Relaxed structures from a DFT study of Ni substituting for Si at the Σ5 (310)[001] symmetric tilt grain boundary in fluorite CoSi2

They can include metastable forms and reference structures, such as a clean host or a free molecule. Learned potentials proposed many of the starting structures, and made any amorphous part.

A periodic cell (Co58NiSi115), relaxed in r2SCAN with the first 30 atoms held:
174
Lattice="10.6311 0 0 0 8.4046 0 0 0 24.8159" pbc="T T T"
Co 2.725 0.786 0.029
Si 3.656 7.072 0.006
Co 8.019 0.847 0.064
Si 0.061 6.964 0.959
Si 1.296 2.67 1.147
Si 9.299 2.707 1.142
Si 6.72 2.503 1.173
Si 3.938 2.69 1.153
Co 5.468 6.508 1.215
Co 7.831 4.404 1.833
Si 4.041 0.046 1.969
Si 6.635 0.032 1.978
Si 9.235 0.237 1.963
Si 1.421 0.259 1.953
Co 2.629 4.325 1.968
Co 8.079 4.057 22.852
Si 1.355 8.123 22.975
Si 9.35 8.109 22.986
Si 1.401 2.174 23.518
Si 9.254 2.189 23.509
Co 5.449 6.568 23.541
Si 6.733 2.352 23.583
Si 3.936 2.537 23.591
Co 0.077 6.292 23.7
Co 10.608 3.738 24.37
Si 6.377 4.64 24.621
Co 4.04 4.792 24.641
Si 8.87 5.306 24.746
Si 1.798 5.151 24.792
Si 7.248 7.15 24.793
Co 5.314 1.772 2.718
Co 10.605 1.851 2.804
Si 1.353 5.989 2.814
Si 9.259 5.996 2.774
Si 3.974 5.964 2.873
Si 6.677 6.002 3.003
Si 6.611 3.477 3.65
Si 9.23 3.526 3.613
Co 2.655 7.709 3.633
Si 1.341 3.504 3.659
Si 3.982 3.465 3.665
Co 7.999 7.719 3.67
Co 10.595 5.184 4.438
Si 1.312 0.977 4.489
Si 3.998 0.97 4.491
Si 6.617 0.964 4.502
Si 9.304 0.997 4.502
Co 5.301 5.138 4.557
Co 2.663 2.635 5.336
Co 7.94 2.655 5.313
Si 1.321 6.848 5.322
Si 3.972 6.846 5.342
Si 6.636 6.858 5.37
Si 9.292 6.855 5.35
Si 1.322 4.346 6.125
Si 9.279 4.342 6.142
Co 5.302 0.126 6.194
Co 10.618 0.124 6.162
Si 3.971 4.302 6.209
Si 6.635 4.317 6.223
Si 1.323 1.798 7.004
Si 6.632 1.808 7.048
Si 9.269 1.804 7.006
Co 2.648 5.998 7.029
Co 7.962 6.016 7.034
Si 3.966 1.793 7.052
Co 0.002 3.51 7.791
Si 1.313 7.682 7.821
Si 9.272 7.715 7.849
Co 5.306 3.493 7.919
Si 3.992 7.658 7.874
Si 6.604 7.662 7.899
Co 2.609 0.905 8.732
Si 3.914 5.125 8.729
Si 6.704 5.127 8.72
Si 1.293 5.192 8.684
Si 9.336 5.205 8.668
Co 7.936 0.94 8.754
Si 9.297 2.627 9.408
Si 1.3 2.635 9.462
Si 3.9 2.66 9.489
Co 10.625 6.982 9.538
Si 6.645 2.708 9.645
Co 5.3 6.745 9.644
Si 3.954 0.057 10.348
Si 6.601 0.059 10.38
Co 8.174 4.299 10.402
Si 9.293 0.234 10.539
Co 2.525 4.274 10.478
Si 1.261 0.242 10.557
Co 5.168 1.816 11.146
Si 1.314 6.122 11.118
Si 9.267 6.149 11.119
Co 10.559 2.074 11.168
Si 6.7 5.837 11.185
Si 3.862 6.014 11.178
Co 10.629 4.567 12.109
Co 6.582 3.599 12.272
Si 4.219 3.738 12.257
Si 3.364 1.218 12.385
Si 6.969 1.317 12.407
Si 8.821 3.125 12.428
Co 7.956 7.628 12.422
Si 1.728 2.996 12.458
Co 2.553 7.537 12.457
Ni 10.554 1.728 13.554
Co 5.156 1.862 13.625
Si 6.701 5.744 13.558
Si 1.329 5.752 13.58
Si 9.302 5.827 13.576
Si 3.891 5.924 13.578
Co 2.802 4.048 14.284
Si 1.311 8.343 14.331
Si 9.284 8.321 14.327
Co 8.005 4.121 14.39
Si 3.974 8.37 14.389
Si 6.6 8.364 14.376
Co 5.317 6.643 15.115
Si 1.39 2.42 15.203
Co 0.018 6.651 15.197
Si 9.234 2.422 15.264
Si 6.641 2.472 15.269
Si 3.962 2.43 15.414
Co 7.948 0.714 16.042
Si 1.383 4.934 16.022
Co 2.647 0.704 16.079
Si 4.017 4.952 16.068
Si 6.647 4.96 16.078
Si 9.3 4.96 16.064
Co 0.028 3.261 16.829
Si 1.334 7.441 16.899
Si 6.624 7.45 16.894
Si 4.012 7.454 16.905
Si 9.3 7.463 16.886
Co 5.33 3.292 16.973
Si 1.324 1.565 17.733
Si 6.644 1.568 17.748
Si 9.31 1.569 17.716
Co 2.684 5.773 17.731
Co 7.964 5.792 17.748
Si 3.996 1.557 17.774
Si 1.345 4.079 18.547
Si 9.301 4.075 18.53
Si 3.982 4.097 18.632
Si 6.661 4.114 18.623
Co 0.007 8.286 18.577
Co 5.324 8.28 18.608
Co 2.651 2.386 19.426
Co 7.982 2.402 19.422
Si 1.346 6.598 19.424
Si 9.31 6.606 19.419
Si 3.992 6.599 19.468
Si 6.659 6.609 19.471
Si 1.357 0.682 20.248
Si 9.302 0.715 20.225
Co 10.619 4.887 20.211
Si 4.007 0.731 20.3
Si 6.644 0.733 20.281
Co 5.314 4.909 20.339
Si 1.276 3.17 21.066
Si 9.333 3.186 21.084
Si 3.925 3.254 21.11
Si 6.695 3.254 21.116
Co 2.673 7.451 21.173
Co 8.031 7.479 21.158
Si 1.321 5.751 21.847
Si 6.742 5.72 21.9
Si 9.332 5.733 21.912
Co -0.001 1.374 21.959
Co 5.317 1.633 22.033
Si 3.951 5.669 22.06
Co 2.454 4.044 22.777
Si 4.029 8.323 22.785
Si 6.657 8.323 22.752

A periodic cell (Co58NiSi115), relaxed in r2SCAN with the first 30 atoms held:
174
Lattice="10.6311 0 0 0 8.4046 0 0 0 24.8159" pbc="T T T"
Co 2.725 0.786 0.029
Si 3.656 7.072 0.006
Co 8.019 0.847 0.064
Si 0.061 6.964 0.959
Si 1.296 2.67 1.147
Si 9.299 2.707 1.142
Si 6.72 2.503 1.173
Si 3.938 2.69 1.153
Co 5.468 6.508 1.215
Co 7.831 4.404 1.833
Si 4.041 0.046 1.969
Si 6.635 0.032 1.978
Si 9.235 0.237 1.963
Si 1.421 0.259 1.953
Co 2.629 4.325 1.968
Co 8.079 4.057 22.852
Si 1.355 8.123 22.975
Si 9.35 8.109 22.986
Si 1.401 2.174 23.518
Si 9.254 2.189 23.509
Co 5.449 6.568 23.541
Si 6.733 2.352 23.583
Si 3.936 2.537 23.591
Co 0.077 6.292 23.7
Co 10.608 3.738 24.37
Si 6.377 4.64 24.621
Co 4.04 4.792 24.641
Si 8.87 5.306 24.746
Si 1.798 5.151 24.792
Si 7.248 7.15 24.793
Co 5.314 1.775 2.722
Co 10.607 1.85 2.807
Si 1.362 5.996 2.813
Si 9.256 6.002 2.774
Si 3.974 5.97 2.877
Si 6.678 6.008 3.004
Si 9.236 3.529 3.611
Co 2.654 7.718 3.638
Si 1.343 3.505 3.663
Si 3.983 3.471 3.669
Si 6.612 3.482 3.653
Co 8.003 7.727 3.672
Co 10.601 5.196 4.431
Si 1.31 0.981 4.501
Si 4 0.976 4.496
Si 6.619 0.97 4.51
Si 9.318 0.994 4.523
Co 5.301 5.15 4.558
Co 2.666 2.641 5.348
Co 7.948 2.657 5.313
Si 1.323 6.861 5.329
Si 9.309 6.875 5.346
Si 3.972 6.859 5.354
Si 6.633 6.877 5.369
Si 1.325 4.36 6.123
Si 9.276 4.356 6.126
Co 0.003 0.128 6.207
Co 5.299 0.14 6.21
Si 3.974 4.321 6.211
Si 6.652 4.334 6.209
Si 1.337 1.8 7.016
Si 9.267 1.813 7.023
Co 2.639 6.024 7.04
Co 7.978 6.049 7.017
Si 3.973 1.806 7.059
Si 6.654 1.816 7.06
Co 10.618 3.516 7.77
Co 5.338 3.518 7.908
Si 1.318 7.706 7.886
Si 3.982 7.692 7.915
Si 6.621 7.691 7.904
Si 9.294 7.721 7.892
Si 9.332 5.209 8.64
Si 3.921 5.144 8.708
Si 1.299 5.185 8.677
Si 6.711 5.16 8.689
Co 2.616 0.953 8.792
Co 7.965 0.968 8.791
Si 1.257 2.684 9.418
Si 3.973 2.697 9.442
Si 9.319 2.67 9.48
Co 5.295 6.742 9.617
Co 10.624 6.904 9.623
Si 6.659 2.736 9.679
Si 6.57 0.075 10.367
Co 8.143 4.378 10.358
Si 3.986 0.025 10.477
Si 1.243 0.204 10.546
Co 2.539 4.261 10.457
Si 9.286 0.298 10.573
Co 5.183 1.805 11.12
Si 1.508 6.219 11.098
Si 9.087 6.29 11.115
Ni 2.68 1.845 11.22
Si 3.958 5.941 11.198
Si 6.646 5.856 11.194
Co 0.036 2.128 11.302
Co 10.61 4.807 11.807
Co 6.588 3.602 12.248
Si 8.872 3.299 12.334
Si 4.147 3.598 12.304
Si 6.978 1.354 12.392
Co 2.719 7.565 12.429
Co 7.864 7.661 12.427
Si 1.556 3.354 12.556
Si 10.594 1.423 13.372
Si 1.311 5.756 13.526
Si 9.33 5.754 13.529
Co 5.162 1.798 13.611
Si 6.676 5.714 13.57
Si 3.922 5.89 13.598
Co 2.749 4.052 14.289
Si 1.442 8.2 14.326
Si 9.17 8.177 14.341
Si 3.987 8.377 14.323
Co 8.02 4.08 14.352
Si 6.547 8.355 14.365
Si 1.359 2.423 15.191
Si 9.266 2.421 15.227
Si 6.612 2.455 15.219
Co 0.016 6.594 15.174
Co 5.316 6.611 15.151
Si 3.96 2.423 15.375
Co 7.947 0.713 16.018
Si 1.365 4.911 16.037
Si 9.297 4.919 16.047
Co 2.631 0.707 16.053
Si 4.005 4.931 16.08
Si 6.659 4.93 16.068
Co 0.02 3.227 16.85
Si 1.321 7.425 16.887
Si 6.627 7.437 16.893
Si 9.306 7.441 16.876
Si 4.003 7.45 16.884
Co 5.328 3.267 16.95
Si 1.329 1.547 17.74
Si 6.645 1.559 17.737
Si 9.295 1.553 17.714
Co 2.672 5.768 17.732
Co 7.974 5.775 17.737
Si 3.992 1.547 17.754
Si 1.344 4.066 18.549
Si 9.295 4.056 18.533
Si 3.986 4.085 18.614
Si 6.655 4.098 18.606
Co 0.002 8.276 18.559
Co 5.321 8.271 18.598
Co 2.659 2.376 19.421
Co 7.974 2.391 19.424
Si 1.338 6.592 19.422
Si 9.308 6.595 19.416
Si 3.989 6.595 19.459
Si 6.662 6.601 19.458
Si 1.352 0.677 20.238
Si 9.303 0.707 20.215
Co 10.615 4.88 20.213
Si 4.009 0.723 20.295
Si 6.639 0.724 20.276
Co 5.314 4.904 20.325
Si 1.279 3.164 21.06
Si 9.33 3.178 21.083
Si 3.926 3.25 21.105
Si 6.693 3.25 21.113
Co 2.669 7.449 21.169
Co 8.03 7.475 21.155
Si 1.321 5.748 21.845
Si 6.734 5.716 21.894
Si 9.33 5.73 21.912
Co 10.63 1.368 21.956
Co 5.316 1.63 22.032
Si 3.958 5.669 22.05
Si 6.657 8.32 22.75
Co 2.457 4.042 22.774
Si 4.028 8.318 22.78

A periodic cell (Co58NiSi115), relaxed in r2SCAN with the first 30 atoms held:
174
Lattice="10.6311 0 0 0 8.4046 0 0 0 24.8159" pbc="T T T"
Co 2.725 0.786 0.029
Si 3.656 7.072 0.006
Co 8.019 0.847 0.064
Si 0.061 6.964 0.959
Si 1.296 2.67 1.147
Si 9.299 2.707 1.142
Si 6.72 2.503 1.173
Si 3.938 2.69 1.153
Co 5.468 6.508 1.215
Co 7.831 4.404 1.833
Si 4.041 0.046 1.969
Si 6.635 0.032 1.978
Si 9.235 0.237 1.963
Si 1.421 0.259 1.953
Co 2.629 4.325 1.968
Co 8.079 4.057 22.852
Si 1.355 8.123 22.975
Si 9.35 8.109 22.986
Si 1.401 2.174 23.518
Si 9.254 2.189 23.509
Co 5.449 6.568 23.541
Si 6.733 2.352 23.583
Si 3.936 2.537 23.591
Co 0.077 6.292 23.7
Co 10.608 3.738 24.37
Si 6.377 4.64 24.621
Co 4.04 4.792 24.641
Si 8.87 5.306 24.746
Si 1.798 5.151 24.792
Si 7.248 7.15 24.793
Co 5.315 1.778 2.717
Co 10.609 1.849 2.809
Si 1.365 5.995 2.81
Si 9.263 5.996 2.773
Si 3.979 5.968 2.88
Si 6.677 6.006 3.006
Si 9.24 3.529 3.61
Co 2.655 7.715 3.637
Si 1.351 3.5 3.664
Si 3.986 3.473 3.671
Si 6.613 3.484 3.655
Co 8.009 7.723 3.666
Co 10.612 5.189 4.429
Si 1.311 0.977 4.505
Si 3.999 0.982 4.483
Si 6.635 0.976 4.486
Si 9.327 0.988 4.524
Co 5.304 5.148 4.569
Co 2.671 2.638 5.347
Co 7.954 2.657 5.311
Si 1.335 6.851 5.332
Si 9.326 6.873 5.328
Si 3.979 6.863 5.353
Si 6.649 6.875 5.367
Si 9.295 4.346 6.126
Si 1.338 4.357 6.124
Co 0.012 0.11 6.216
Co 5.317 0.163 6.166
Si 3.974 4.319 6.227
Si 6.66 4.335 6.216
Si 1.343 1.792 7.022
Si 9.284 1.806 7.006
Co 2.653 6.019 7.048
Co 8.02 6.045 7.004
Si 3.978 1.805 7.066
Si 6.648 1.831 7.059
Co 0.006 3.5 7.767
Si 6.666 7.718 7.844
Co 5.322 3.529 7.923
Si 1.314 7.674 7.902
Si 4.001 7.703 7.855
Si 9.319 7.715 7.926
Si 1.301 5.167 8.677
Si 6.736 5.165 8.666
Si 9.356 5.207 8.651
Co 2.618 0.91 8.784
Co 7.985 0.985 8.768
Si 3.91 5.161 8.825
Si 9.306 2.692 9.443
Si 1.262 2.621 9.459
Si 3.911 2.679 9.466
Co 5.386 6.82 9.464
Si 6.653 2.733 9.658
Co 0.036 6.88 9.677
Si 6.592 0.102 10.342
Co 2.479 4.205 10.425
Co 8.128 4.385 10.355
Si 3.956 8.33 10.432
Si 1.285 0.262 10.591
Si 9.288 0.285 10.563
Co 5.137 1.804 11.122
Si 1.667 6.219 11.109
Si 9.07 6.285 11.122
Si 6.542 5.869 11.164
Ni 4.043 5.991 11.219
Co 10.559 2.138 11.28
Co 0.011 4.812 11.755
Si 4.2 3.787 12.119
Co 6.577 3.61 12.206
Si 3.359 1.293 12.393
Si 6.924 1.358 12.403
Si 1.653 3.221 12.408
Si 8.861 3.347 12.358
Co 7.839 7.668 12.434
Co 2.598 7.631 12.583
Si 10.536 1.464 13.361
Si 1.295 5.712 13.522
Si 9.336 5.734 13.518
Si 3.868 5.927 13.518
Co 5.125 1.961 13.611
Si 6.67 5.758 13.552
Co 2.756 4.006 14.265
Co 7.974 4.102 14.347
Si 9.174 8.16 14.34
Si 1.363 8.2 14.399
Si 3.973 8.391 14.4
Si 6.551 8.376 14.37
Co 5.29 6.637 15.122
Si 1.342 2.408 15.191
Si 9.243 2.435 15.212
Co 10.62 6.56 15.19
Si 6.633 2.459 15.266
Si 3.924 2.413 15.416
Co 7.948 0.706 16.024
Si 1.368 4.887 16.011
Si 3.994 4.939 16.04
Co 2.608 0.699 16.099
Si 6.625 4.95 16.062
Si 9.262 4.906 16.052
Co 0.002 3.224 16.843
Si 1.302 7.402 16.898
Si 3.987 7.436 16.902
Si 6.614 7.434 16.889
Si 9.289 7.43 16.886
Co 5.313 3.272 16.961
Si 9.288 1.546 17.72
Si 6.635 1.555 17.743
Co 2.664 5.746 17.719
Co 7.948 5.769 17.741
Si 3.984 1.547 17.778
Si 1.303 1.55 17.76
Si 1.331 4.056 18.546
Si 9.284 4.056 18.535
Si 3.974 4.082 18.624
Si 6.643 4.095 18.615
Co 5.313 8.266 18.598
Co 10.62 8.265 18.567
Co 2.647 2.375 19.433
Co 7.966 2.387 19.424
Si 1.336 6.583 19.42
Si 9.294 6.586 19.415
Si 3.977 6.586 19.456
Si 6.651 6.599 19.465
Si 1.345 0.67 20.243
Si 9.295 0.705 20.222
Co 10.609 4.877 20.211
Si 4.002 0.719 20.299
Si 6.632 0.719 20.278
Co 5.306 4.901 20.329
Si 1.27 3.164 21.067
Si 3.919 3.249 21.11
Si 6.689 3.248 21.115
Si 9.324 3.175 21.082
Co 2.666 7.442 21.169
Co 8.024 7.47 21.158
Si 1.315 5.745 21.844
Si 6.729 5.711 21.896
Si 9.328 5.729 21.913
Co 10.627 1.368 21.958
Co 5.313 1.628 22.033
Si 3.955 5.666 22.056
Co 2.452 4.043 22.776
Si 4.026 8.316 22.781
Si 6.656 8.321 22.752

A periodic cell (Co58NiSi115), relaxed in r2SCAN with the first 30 atoms held:
174
Lattice="10.6311 0 0 0 8.4046 0 0 0 24.8159" pbc="T T T"
Co 2.725 0.786 0.029
Si 3.656 7.072 0.006
Co 8.019 0.847 0.064
Si 0.061 6.964 0.959
Si 1.296 2.67 1.147
Si 9.299 2.707 1.142
Si 6.72 2.503 1.173
Si 3.938 2.69 1.153
Co 5.468 6.508 1.215
Co 7.831 4.404 1.833
Si 4.041 0.046 1.969
Si 6.635 0.032 1.978
Si 9.235 0.237 1.963
Si 1.421 0.259 1.953
Co 2.629 4.325 1.968
Co 8.079 4.057 22.852
Si 1.355 8.123 22.975
Si 9.35 8.109 22.986
Si 1.401 2.174 23.518
Si 9.254 2.189 23.509
Co 5.449 6.568 23.541
Si 6.733 2.352 23.583
Si 3.936 2.537 23.591
Co 0.077 6.292 23.7
Co 10.608 3.738 24.37
Si 6.377 4.64 24.621
Co 4.04 4.792 24.641
Si 8.87 5.306 24.746
Si 1.798 5.151 24.792
Si 7.248 7.15 24.793
Co 5.314 1.78 2.721
Co 10.605 1.855 2.808
Si 1.362 6.003 2.815
Si 9.252 6.009 2.774
Si 3.973 5.978 2.879
Si 6.677 6.014 3.006
Si 9.237 3.539 3.616
Co 2.652 7.729 3.636
Si 1.334 3.519 3.659
Si 3.987 3.485 3.666
Si 6.607 3.496 3.654
Co 8.002 7.737 3.673
Co 10.596 5.213 4.434
Si 1.307 0.997 4.509
Si 3.992 0.997 4.496
Si 6.626 0.992 4.505
Si 9.307 1.016 4.524
Co 5.3 5.166 4.566
Co 2.662 2.669 5.338
Co 7.942 2.686 5.322
Si 1.31 6.888 5.327
Si 3.975 6.887 5.349
Si 6.63 6.898 5.37
Si 9.306 6.893 5.351
Si 1.329 4.388 6.123
Si 9.274 4.383 6.138
Co 10.617 0.149 6.211
Co 5.305 0.173 6.199
Si 3.959 4.353 6.215
Si 6.644 4.363 6.227
Si 1.319 1.84 7.01
Si 9.277 1.85 7.026
Co 2.632 6.068 7.029
Co 7.973 6.082 7.028
Si 3.969 1.848 7.059
Si 6.635 1.859 7.065
Co 0.006 3.549 7.777
Co 5.303 3.553 7.924
Si 1.29 7.73 7.91
Si 3.976 7.738 7.885
Si 6.627 7.744 7.901
Si 9.293 7.759 7.922
Si 9.341 5.248 8.648
Co 2.6 0.987 8.738
Si 1.282 5.249 8.677
Si 3.943 5.224 8.699
Si 6.672 5.223 8.692
Co 7.963 1.023 8.78
Si 1.297 2.727 9.501
Si 3.871 2.745 9.492
Si 9.326 2.73 9.475
Si 6.667 2.79 9.642
Co 5.298 6.864 9.616
Co 10.618 6.927 9.669
Co 8.125 4.435 10.331
Si 3.942 0.188 10.406
Si 6.569 0.176 10.381
Co 2.538 4.431 10.397
Si 1.296 0.304 10.536
Si 9.278 0.329 10.561
Co 5.154 1.944 11.147
Si 9.043 6.352 11.144
Si 6.62 5.908 11.186
Si 3.904 6.14 11.174
Co 10.608 2.117 11.284
Si 1.454 6.308 11.284
Co 10.53 4.75 11.481
Si 4.325 3.883 12.149
Co 6.615 3.685 12.214
Si 8.886 3.322 12.303
Si 6.972 1.424 12.415
Si 1.55 3.48 12.356
Co 7.82 7.72 12.43
Co 2.722 7.777 12.402
Si 3.398 1.499 12.515
Si 0.008 1.375 13.349
Si 9.582 5.604 13.502
Ni 1.402 5.698 13.532
Si 6.731 5.725 13.567
Si 3.735 5.885 13.616
Co 5.225 1.975 13.663
Co 2.969 3.667 14.066
Co 8.063 4.064 14.33
Si 1.437 8.014 14.341
Si 9.175 8.138 14.344
Si 4.034 8.373 14.374
Si 6.576 8.363 14.368
Co 5.284 6.584 15.105
Si 1.393 2.321 15.184
Si 9.285 2.361 15.202
Si 6.705 2.447 15.312
Co 10.557 6.583 15.284
Si 3.998 2.291 15.467
Si 1.421 4.853 15.807
Si 4.014 4.844 16.006
Co 2.649 0.607 16.093
Co 7.953 0.68 16.055
Si 6.651 4.912 16.052
Si 9.268 4.881 16.076
Co 0.054 3.205 16.8
Si 1.302 7.377 16.926
Si 4.014 7.373 16.913
Si 6.616 7.397 16.881
Si 9.278 7.412 16.922
Co 5.335 3.233 16.981
Si 1.329 1.506 17.739
Si 9.318 1.536 17.72
Co 2.66 5.676 17.654
Si 3.995 1.496 17.802
Si 6.649 1.518 17.767
Co 7.94 5.734 17.757
Si 1.338 4.017 18.534
Si 9.311 4.025 18.516
Si 3.979 4.051 18.624
Si 6.649 4.069 18.631
Co 5.321 8.225 18.606
Co 10.63 8.255 18.596
Co 2.653 2.345 19.433
Co 7.984 2.371 19.428
Si 3.966 6.544 19.433
Si 1.355 6.551 19.399
Si 9.296 6.566 19.419
Si 6.657 6.573 19.477
Si 9.299 0.692 20.234
Co 10.62 4.859 20.2
Si 1.352 0.652 20.256
Si 4.013 0.695 20.305
Si 6.639 0.703 20.28
Co 5.301 4.88 20.332
Si 1.278 3.151 21.061
Si 3.916 3.231 21.11
Si 6.696 3.235 21.115
Si 9.331 3.169 21.085
Co 2.672 7.42 21.158
Co 8.027 7.457 21.163
Si 1.312 5.737 21.84
Si 6.726 5.7 21.898
Si 9.337 5.718 21.907
Co 10.63 1.365 21.961
Co 5.316 1.62 22.034
Si 3.959 5.651 22.061
Co 2.452 4.038 22.776
Si 4.025 8.306 22.775
Si 6.658 8.316 22.753

A periodic cell (Co58NiSi115), relaxed in r2SCAN with the first 30 atoms held:
174
Lattice="10.6311 0 0 0 8.4046 0 0 0 24.8159" pbc="T T T"
Co 2.725 0.786 0.029
Si 3.656 7.072 0.006
Co 8.019 0.847 0.064
Si 0.061 6.964 0.959
Si 1.296 2.67 1.147
Si 9.299 2.707 1.142
Si 6.72 2.503 1.173
Si 3.938 2.69 1.153
Co 5.468 6.508 1.215
Co 7.831 4.404 1.833
Si 4.041 0.046 1.969
Si 6.635 0.032 1.978
Si 9.235 0.237 1.963
Si 1.421 0.259 1.953
Co 2.629 4.325 1.968
Co 8.079 4.057 22.852
Si 1.355 8.123 22.975
Si 9.35 8.109 22.986
Si 1.401 2.174 23.518
Si 9.254 2.189 23.509
Co 5.449 6.568 23.541
Si 6.733 2.352 23.583
Si 3.936 2.537 23.591
Co 0.077 6.292 23.7
Co 10.608 3.738 24.37
Si 6.377 4.64 24.621
Co 4.04 4.792 24.641
Si 8.87 5.306 24.746
Si 1.798 5.151 24.792
Si 7.248 7.15 24.793
Co 5.314 1.777 2.719
Co 10.604 1.855 2.804
Si 1.358 5.996 2.815
Si 9.255 6.003 2.774
Si 3.973 5.971 2.875
Si 6.676 6.008 3.004
Si 9.232 3.534 3.615
Co 2.653 7.721 3.633
Si 1.338 3.512 3.659
Si 3.983 3.475 3.666
Si 6.61 3.487 3.652
Co 7.998 7.73 3.668
Co 10.595 5.197 4.437
Si 1.313 0.993 4.492
Si 3.996 0.986 4.491
Si 6.618 0.981 4.504
Si 9.3 1.013 4.506
Co 5.299 5.152 4.56
Co 2.664 2.654 5.337
Co 7.939 2.671 5.32
Si 1.316 6.869 5.321
Si 3.974 6.867 5.344
Si 9.297 6.877 5.341
Si 6.626 6.884 5.363
Si 1.324 4.367 6.125
Si 9.275 4.364 6.144
Co 5.299 0.154 6.2
Co 10.614 0.151 6.168
Si 3.972 4.324 6.215
Si 6.633 4.339 6.224
Si 1.316 1.83 7.004
Si 9.271 1.84 7.019
Co 2.648 6.027 7.024
Co 7.955 6.052 7.014
Si 3.967 1.825 7.057
Si 6.635 1.833 7.06
Co 0.004 3.541 7.802
Si 1.322 7.714 7.814
Si 9.251 7.753 7.831
Co 5.311 3.52 7.937
Si 3.983 7.699 7.889
Si 6.61 7.709 7.904
Si 9.342 5.26 8.642
Co 2.597 0.95 8.73
Si 1.29 5.234 8.675
Si 3.923 5.168 8.721
Si 6.694 5.184 8.702
Co 7.949 0.987 8.781
Si 1.288 2.672 9.491
Si 3.886 2.687 9.493
Si 9.318 2.676 9.457
Co 10.605 7.053 9.528
Co 5.294 6.803 9.635
Si 6.669 2.773 9.669
Co 8.172 4.395 10.349
Si 3.926 0.119 10.393
Si 6.576 0.116 10.39
Co 2.537 4.323 10.447
Si 1.281 0.28 10.551
Si 9.271 0.294 10.576
Co 5.172 1.874 11.146
Si 1.338 6.191 11.059
Si 9.224 6.241 11.106
Si 6.683 5.892 11.181
Si 3.884 6.045 11.171
Co 10.585 2.104 11.299
Co 0.017 4.651 11.968
Co 6.602 3.66 12.174
Si 4.249 3.824 12.249
Si 8.837 3.231 12.329
Co 2.582 7.569 12.295
Si 6.99 1.369 12.433
Si 1.775 3.095 12.39
Co 7.873 7.634 12.43
Si 3.475 1.234 12.552
Si 0.025 1.362 13.364
Si 1.327 5.694 13.53
Co 5.254 2.115 13.622
Si 6.708 5.675 13.569
Si 9.331 5.735 13.55
Si 3.862 6.059 13.636
Co 8.038 4.027 14.346
Co 2.818 4.052 14.266
Ni 3.986 8.346 14.329
Si 1.544 8.139 14.362
Si 9.167 8.15 14.352
Si 6.433 8.404 14.384
Si 1.385 2.429 15.183
Si 9.299 2.364 15.214
Co 5.387 6.519 15.188
Co 0.032 6.562 15.19
Si 6.704 2.425 15.329
Si 3.941 2.316 15.386
Co 7.958 0.662 16.044
Si 1.397 4.881 16.023
Si 4.03 4.886 16.086
Si 6.684 4.891 16.079
Si 9.303 4.892 16.052
Co 2.559 0.722 16.164
Co 0.029 3.211 16.843
Si 4.011 7.453 16.822
Si 1.312 7.381 16.919
Si 6.646 7.394 16.917
Si 9.319 7.403 16.891
Co 5.337 3.223 16.965
Si 9.304 1.53 17.722
Co 2.694 5.744 17.724
Si 1.306 1.546 17.789
Si 3.997 1.532 17.789
Si 6.654 1.517 17.762
Co 7.992 5.734 17.757
Si 9.312 4.025 18.541
Si 1.355 4.053 18.549
Si 3.993 4.064 18.621
Si 6.657 4.076 18.616
Co 5.319 8.244 18.601
Co 0 8.255 18.582
Co 2.659 2.368 19.443
Co 7.977 2.371 19.428
Si 1.352 6.573 19.423
Si 9.31 6.576 19.43
Si 3.99 6.574 19.46
Si 6.667 6.58 19.461
Si 9.305 0.693 20.231
Co 10.625 4.865 20.214
Si 1.354 0.662 20.258
Si 4.013 0.71 20.301
Si 6.635 0.704 20.282
Co 5.317 4.887 20.328
Si 1.281 3.156 21.072
Si 3.927 3.244 21.115
Si 6.699 3.239 21.117
Si 9.331 3.169 21.085
Co 2.675 7.434 21.172
Co 8.028 7.462 21.16
Si 1.322 5.743 21.849
Si 6.731 5.707 21.897
Si 9.334 5.722 21.912
Co -0.001 1.366 21.963
Co 5.318 1.623 22.035
Si 3.964 5.659 22.053
Co 2.457 4.041 22.779
Si 4.029 8.315 22.782
Si 6.659 8.316 22.753
